VGaF6 in R-3, #148, under biaxial strain of +0.75% in the (0001) plane | TM | magnetic moment per atom 0.25 μB per atom
ZrNbMn2 in P4/mmm, #123 | r2SCAN+rVV10 | magnetic moment per atom 0.14 μB per atom
NdInOSe2 in P4/nmm, #129, under an applied pressure of 4.5 GPa | BEEF-vdW | magnetic moment per atom 0.59 μB per atom
MgVI3Br in C2/m, #12 | r2SCAN+D3(BJ) | magnetic moment per atom 0.50 μB per atom
hexagonal Gd2O3 in P-3m1, -3.6% biaxial strain in the (10-10) plane | optB88-vdW+U | magnetic moment per atom 2.80 μB per atom
WRe2S5Te in P3m1, #156 | r2SCAN+rVV10 (remark: doubtful) | magnetic moment per atom 0.12 μB per atom
RbFeSe2 in C2/c, #15, under biaxial strain of -0.8% in the (010) plane | DFT-LDA | magnetic moment per atom 0.00 μB per atom
Ni2Bi in Fd-3m, #227 | DFT-LDA | magnetic moment per atom 0.20 μB per atom
RuCo2Ni2 in C2/m, #12 | PBEsol+SOC | magnetic moment per atom 0.84 μB per atom
MnInNO in Pmc2_1, #26 | r2SCAN+rVV10 (remark: not the ground state) | magnetic moment per atom 1.23 μB per atom
SrMn2Sb2 in I4/mmm, at 0.5 GPa | HSE06 hybrid DFT | magnetic moment per atom 0.00 μB per atom
MoNiCuAl in F-43m, on the lattice of TiNiCuAl | AM05+SOC | magnetic moment per atom 0.13 μB per atom